First-principles data

LAK on r²SCAN geometries run on Te-substituted InGaZnO4 (R3m, 11.1% of the Ga sublattice, 1.4×10²¹ cm⁻³), non-SOC calculation, crystal with distinct Ga and Zn layers, ordered array of charge-neutral dopants, local symmetry Cs, undoped lattice constants from r2SCAN (remark: not checked against measurements; another form is close in energy, and other methods may prefer it) finished: calculated mean height above the valence band edge of the minority-spin impurity band in the forbidden gap = 0.62 eV, calculated E_bottom(in-gap impurity band, minority spin) − E_VBM = 0.33 eV, calculated energy above Ev of the top of the minority-spin impurity band in the band gap = 0.68 eV, occupied fraction of the minority-spin impurity band in the gap = 100 %, proportion of the impurity-induced minority-spin gap states residing on tellurium = 25 %, combined contribution of the sites adjacent to the Te dopant to the spin-minority defect band in the gap = 54 %
DFT (r2SCAN) run on 3C-SiC (F-43m) with Tl on 1.56% of the Si sites (7.6×10²⁰ cm⁻³), periodic array of neutral dopants, at the undoped r2SCAN lattice, no spin-orbit coupling (remark: not checked against measurements; its carriers are neither clearly free nor bound; the valence band edge is ill-defined) finished: calculated mean height above the valence band edge of the minority-spin impurity band in the forbidden gap = 0.27 eV, calculated E_bottom(in-gap impurity band, minority spin) − E_VBM = 0.14 eV, calculated energy above Ev of the top of the minority-spin impurity band in the band gap = 0.37 eV, occupied fraction of the minority-spin impurity band in the gap = 52 %, proportion of the impurity-induced minority-spin gap states residing on thallium = 14 %, combined contribution of the sites adjacent to the Tl dopant to the spin-minority defect band in the gap = 31 %
TASK on r²SCAN geometries run on hexagonal AlN (P63mc) with Te substituting for 2.78% of the N atoms (1.3×10²¹ cm⁻³), neutral dopants repeated periodically, r2SCAN lattice constants of the undoped host, site symmetry m (Cs), SOC neglected (remark: not checked against measurements; the valence band edge is ill-defined) finished: calculated mean height above the valence band edge of the minority-spin impurity band in the forbidden gap = 0.60 eV, calculated E_bottom(in-gap impurity band, minority spin) − E_VBM = 0.21 eV, calculated energy above Ev of the top of the minority-spin impurity band in the band gap = 1.07 eV, occupied fraction of the minority-spin impurity band in the gap = 100 %, proportion of the impurity-induced minority-spin gap states residing on tellurium = 41 %, combined contribution of the sites adjacent to the Te dopant to the spin-minority defect band in the gap = 7 %
TASK on r²SCAN geometries run on InAlP2 in the P-4m2 structure with 12.5% Ge occupancy of the Al sublattice (1.4×10²¹ cm⁻³), long-range-ordered alloy, regularly spaced neutral dopants, constrained to the pristine r2SCAN cell, no SO coupling (remark: not checked against measurements) finished: calculated mean height above the valence band edge of the minority-spin impurity band in the forbidden gap = 2.32 eV, calculated E_bottom(in-gap impurity band, minority spin) − E_VBM = 2.04 eV, calculated energy above Ev of the top of the minority-spin impurity band in the band gap = 2.43 eV, occupied fraction of the minority-spin impurity band in the gap = 1 %, proportion of the impurity-induced minority-spin gap states residing on germanium = 30 %, combined contribution of the sites adjacent to the Ge dopant to the spin-minority defect band in the gap = 44 %